At the r²SCAN+rVV10 level, Ga1 Na1 S2 (C2/c, #15) shows a magnetization M of 0.0 Bohr magnetons per atom.
At the r²SCAN level, Zr3As (P4/nmm) shows a magnetization M of 0.0 Bohr magnetons per atom.
At the r²SCAN level, AlTa2O6 (P42/mnm) shows a magnetization M of 0.0 Bohr magnetons per atom.
At the r²SCAN level, Mg2NiIrAl (I4mm) shows a magnetization M of 0.0 Bohr magnetons per atom.
At the r²SCAN+rVV10 level, K7Sc15S18 (P31m) (remark: the magnetic order is undecided) shows a magnetization M of 0.0 Bohr magnetons per atom.
According to r²SCAN, Hf2 N5 Sc2 Sr1 (C2/m, #12) has a magnetization M of 0.0 Bohr magnetons per atom.
At the r²SCAN+rVV10 level, C1 Nb2 Se2 (R-3m, #166) shows a magnetization M of 0.0 Bohr magnetons per atom.
At the r²SCAN level, Au2 C16 Ca3 (P6/mmm, #191) shows a magnetization M of 0.0 Bohr magnetons per atom.
At the r²SCAN level, Nd2Ni2In (Immm) (remark: 4f moments left out) shows a magnetization M of 0.0 Bohr magnetons per atom.
According to r²SCAN, Cs8LiZn10AsS16 (P1) has a magnetization M of 0.0 Bohr magnetons per atom.
At the r²SCAN level, Ag36 Li12 Po5 Te2 (P-3, #147) shows a magnetization M of 0.0 Bohr magnetons per atom.
At the r²SCAN level, Cu1 Ru1 (P4/nmm, #129) shows a magnetization M of 0.0 Bohr magnetons per atom.
According to r²SCAN+rVV10, Cu1 In1 S1 Se2 Zr1 (Pnma, #62) has a magnetization M of 0.0 Bohr magnetons per atom.
At the r²SCAN level, Gd3O(CO3)3(OH) (P31c) (remark: the magnetic order is undecided) shows a magnetization M of 0.0 Bohr magnetons per atom.
At the r²SCAN+rVV10 level, Ba6 Po2 Ru1 (Fm-3m, #225) shows a magnetization M of 0.0 Bohr magnetons per atom.
According to HSE06, Ga4 Mg9 Ni6 O21 (P1, #1) (remark: the magnetic order is undecided) has a magnetization M of 0.0 Bohr magnetons per atom.
According to r²SCAN+rVV10, Cl2 Si1 (Pnma, #62) has a magnetization M of 0.0 Bohr magnetons per atom.
At the r²SCAN level, Dy9 F11 H4 O15 Y6 (Cm, #8) (remark: 4f moments left out) shows a magnetization M of 0.0 Bohr magnetons per atom.
According to r²SCAN, In1 Mo1 O4 (P-3m1, #164) has a magnetization M of 0.0 Bohr magnetons per atom.
According to r²SCAN, FeB-type ZrSi has a magnetization M of 0.0 Bohr magnetons per atom.
According to r²SCANh, La4 Mo5 O24 Os1 (P1, #1) (remark: the magnetic order is undecided) has a magnetization M of 0.1 Bohr magnetons per atom.
According to r²SCAN, Mo3 Re1 Si8 (P3221, #154) has a magnetization M of 0.0 Bohr magnetons per atom.
According to r²SCAN, D022 NbNi3 has a magnetization M of 0.0 Bohr magnetons per atom.
At the r²SCAN+rVV10 level, Cu1 F6 N2 P1 (P213, #198) shows a magnetization M of 0.0 Bohr magnetons per atom.